Formula, Space group, Theory, Result
orthorhombic ordered ZnBr₁.₅Cl₀.₅, Pmm2, r2SCAN+rVV10, stiffness coefficient c44 10.5 GPa; stiffness coefficient c55 9.8 GPa; stiffness coefficient c66 3.8 GPa
monoclinic C₁₆H₁₀AgClN₂O₄, Pc, r2SCAN+rVV10, stiffness coefficient c46 -3.2 GPa
monoclinic SrV₂TeO₈, C2/m, r²SCAN, stiffness coefficient c44 43.3 GPa; stiffness coefficient c55 29.3 GPa; stiffness coefficient c66 18.5 GPa; stiffness coefficient c15 -17.0 GPa; stiffness coefficient c25 -10.3 GPa; stiffness coefficient c35 -6.1 GPa
monoclinic C₁₆H₁₄BN₆Tl, P2₁, r2SCAN+rVV10, stiffness coefficient c44 4.7 GPa; stiffness coefficient c55 7.5 GPa; stiffness coefficient c66 7.3 GPa; stiffness coefficient c15 0.6 GPa; stiffness coefficient c25 -2.2 GPa; stiffness coefficient c35 -0.4 GPa
cubic copper zirconium tungsten sulfide (Cu₆ZrWS₈), F-43m, r²SCAN, stiffness coefficient c11 98.7 GPa; stiffness coefficient c12 14.7 GPa; stiffness coefficient c44 19.9 GPa
rhombohedral Pb₉(ClO₄)₂F₁₆, R-3, r2SCAN+rVV10, stiffness coefficient c11 73.8 GPa; stiffness coefficient c12 41.6 GPa; stiffness coefficient c13 30.5 GPa; stiffness coefficient c33 73.0 GPa; stiffness coefficient c44 14.2 GPa; stiffness coefficient c14 0.9 GPa
tetragonal hafnium germanide (Hf₃Ge), P4₂/n, r²SCAN, stiffness coefficient c11 224 GPa; stiffness coefficient c12 97.6 GPa; stiffness coefficient c13 72.2 GPa; stiffness coefficient c33 241 GPa; stiffness coefficient c44 60.3 GPa; stiffness coefficient c66 78.1 GPa
triclinic C₂₆H₃₁NO₃, P1, r2SCAN+rVV10, stiffness coefficient c45 1.1 GPa; stiffness coefficient c46 -0.9 GPa; stiffness coefficient c56 0.2 GPa
Zr5Ru4Zn, P4/mmm, r²SCAN, stiffness coefficient c11 322 GPa; stiffness coefficient c12 100 GPa; stiffness coefficient c13 109 GPa; stiffness coefficient c33 267 GPa; stiffness coefficient c44 71.2 GPa; stiffness coefficient c66 72.2 GPa
orthorhombic terbium iridium germanide (Tb₃Ir₂Ge₃), Cmcm, r²SCAN, stiffness coefficient c44 58.5 GPa; stiffness coefficient c55 58.2 GPa; stiffness coefficient c66 51.5 GPa
monoclinic strontium calcium tin oxide (Sr₃CaSn₄O₁₂), Pm, r²SCAN, stiffness coefficient c46 -1.1 GPa
orthorhombic AgGe₂SiAs₄, Fmm2, r²SCAN, stiffness coefficient c11 86.3 GPa; stiffness coefficient c12 51.2 GPa; stiffness coefficient c13 32.9 GPa; stiffness coefficient c22 116 GPa; stiffness coefficient c23 64.1 GPa; stiffness coefficient c33 69.7 GPa
monoclinic silver zirconium fluoride (Ag₂ZrF₆), P2₁/c, r²SCAN, stiffness coefficient c11 25.1 GPa; stiffness coefficient c12 19.6 GPa; stiffness coefficient c13 13.8 GPa; stiffness coefficient c22 28.8 GPa; stiffness coefficient c23 17.8 GPa; stiffness coefficient c33 20.4 GPa
orthorhombic Sm₂Co₃Ga₉ intermetallic, Cmcm, r²SCAN, stiffness coefficient c44 80.1 GPa; stiffness coefficient c55 78.8 GPa; stiffness coefficient c66 67.7 GPa
Pb2Ti3O8, C2/m, r2SCAN+rVV10, stiffness coefficient c44 52.1 GPa; stiffness coefficient c55 52.5 GPa; stiffness coefficient c66 22.0 GPa; stiffness coefficient c15 -7.0 GPa; stiffness coefficient c25 -3.7 GPa; stiffness coefficient c35 -29.5 GPa
tetragonal chromium nickel antimonide (CrNi₅Sb), P4/mmm, r²SCAN, stiffness coefficient c11 211 GPa; stiffness coefficient c12 142 GPa; stiffness coefficient c13 139 GPa; stiffness coefficient c33 254 GPa; stiffness coefficient c44 89.0 GPa; stiffness coefficient c66 114 GPa
tetragonal TiV₃Mo₄ intermetallic, P4/mmm, r²SCAN, stiffness coefficient c11 271 GPa; stiffness coefficient c12 230 GPa; stiffness coefficient c13 160 GPa; stiffness coefficient c33 330 GPa; stiffness coefficient c44 19.8 GPa; stiffness coefficient c66 82.6 GPa
monoclinic Ni₂Si(P₂O₇)₂, C2/c, r2SCAN+U, stiffness coefficient c44 44.3 GPa; stiffness coefficient c55 66.3 GPa; stiffness coefficient c66 60.4 GPa; stiffness coefficient c15 -25.1 GPa; stiffness coefficient c25 -11.3 GPa; stiffness coefficient c35 -8.2 GPa
C4H12F2Ga2N2O8P2, P-1, r2SCAN+rVV10, stiffness coefficient c44 23.3 GPa; stiffness coefficient c55 24.5 GPa; stiffness coefficient c66 26.2 GPa; stiffness coefficient c14 2.8 GPa; stiffness coefficient c15 -3.6 GPa; stiffness coefficient c16 -3.6 GPa
Sr3Sn2As4, C2/c, r2SCAN+rVV10, stiffness coefficient c11 81.0 GPa; stiffness coefficient c12 35.1 GPa; stiffness coefficient c13 18.2 GPa; stiffness coefficient c22 76.7 GPa; stiffness coefficient c23 15.2 GPa; stiffness coefficient c33 90.8 GPa
triclinic C₁₈H₂₀MnN₄O₆S₂, P-1, r2SCAN+rVV10, stiffness coefficient c24 24.2 GPa; stiffness coefficient c25 -13.6 GPa; stiffness coefficient c26 -17.1 GPa; stiffness coefficient c34 13.1 GPa; stiffness coefficient c35 -5.5 GPa; stiffness coefficient c36 -7.1 GPa
arsenopyrite-type RuSbTe, P2₁/c, r²SCAN, stiffness coefficient c11 222 GPa; stiffness coefficient c12 63.0 GPa; stiffness coefficient c13 61.0 GPa; stiffness coefficient c22 269 GPa; stiffness coefficient c23 52.4 GPa; stiffness coefficient c33 227 GPa
cubic iron aluminum germanide (Fe₇Al₄Ge₆), Im-3m, r²SCAN, stiffness coefficient c11 240 GPa; stiffness coefficient c12 86.1 GPa; stiffness coefficient c44 73.3 GPa
monoclinic Ru₂Rh₃ intermetallic, C2/m, r²SCAN, stiffness coefficient c44 232 GPa; stiffness coefficient c55 170 GPa; stiffness coefficient c66 231 GPa; stiffness coefficient c15 39.7 GPa; stiffness coefficient c25 0.2 GPa; stiffness coefficient c35 -43.4 GPa
orthorhombic CaLa₂PdPt₂Sn₃, Amm2, r²SCAN, stiffness coefficient c44 43.6 GPa; stiffness coefficient c55 42.2 GPa; stiffness coefficient c66 54.1 GPa
triclinic LaAu₈Al₂ intermetallic, P-1, r²SCAN, stiffness coefficient c44 24.5 GPa; stiffness coefficient c55 27.2 GPa; stiffness coefficient c66 34.0 GPa; stiffness coefficient c14 8.9 GPa; stiffness coefficient c15 6.7 GPa; stiffness coefficient c16 2.8 GPa
Ba2PrInSe5, Cmc21, r2SCAN+rVV10, stiffness coefficient c11 87.2 GPa; stiffness coefficient c12 24.5 GPa; stiffness coefficient c13 31.8 GPa; stiffness coefficient c22 50.3 GPa; stiffness coefficient c23 27.9 GPa; stiffness coefficient c33 56.0 GPa
MgNiGeO4, Imma, r2SCAN+U, stiffness coefficient c11 330 GPa; stiffness coefficient c12 108 GPa; stiffness coefficient c13 137 GPa; stiffness coefficient c22 337 GPa; stiffness coefficient c23 133 GPa; stiffness coefficient c33 305 GPa
cubic NbCoNiAl intermetallic, F-43m, r²SCAN, stiffness coefficient c11 264 GPa; stiffness coefficient c12 152 GPa; stiffness coefficient c44 108 GPa
Sc6CN2S3, C2/m, r²SCAN, stiffness coefficient c44 111 GPa; stiffness coefficient c55 110 GPa; stiffness coefficient c66 99.9 GPa; stiffness coefficient c15 -11.0 GPa; stiffness coefficient c25 11.5 GPa; stiffness coefficient c35 0.3 GPa
orthorhombic LiTiO(AsO₄), Pnma, r²SCAN, stiffness coefficient c44 61.9 GPa; stiffness coefficient c55 68.8 GPa; stiffness coefficient c66 41.1 GPa
Ca10(PO4)6Se, P-3, r²SCAN, stiffness coefficient c15 -1.7 GPa